Simulation summary

We ran DFT (r2SCAN) on HfTiN2 (R-3m) and found that its bulk modulus is 274 GPa. We ran DFT (r2SCAN) on monoclinic Hf₃Te (No. 12) (non-spin-polarized) and found that its E_f is -0.26 eV/atom. We ran r2SCAN+U on rhombohedral HgNiO₂ (No. 166) and found that its bulk modulus is 128 GPa. We ran r2SCAN+rVV10 on CuZnCoFeS4 (P2) and found that its total magnetic moment per atom is 0.00 μ_B/atom. We ran r2SCAN+U+rVV10 on orthorhombic AsFO₄V (No. 33) and found that its average volume per atom is 15.3 Å3/atom. When orthorhombic MnRu₂Se₅ (No. 36) is calculated with r2SCAN+rVV10, the E_f is -0.44 eV/atom. We ran DFT (r2SCAN) on the orthorhombic GaIr₂Mn₄Pt(1 1 4) surface (No. 44) and found that its surface energy γ is 1.63 J/m^2. We ran DFT (r2SCAN) on monoclinic CoNi₅Si₄ (No. 11) and found that its density ρ is 6.70 g/cc, its formation energy with respect to competing phases is 73 meV per atom, its atomization energy per atom is 5.10 eV/atom and its electronic density of states at the Fermi level N(E_F) is 0.50 per eV per atom.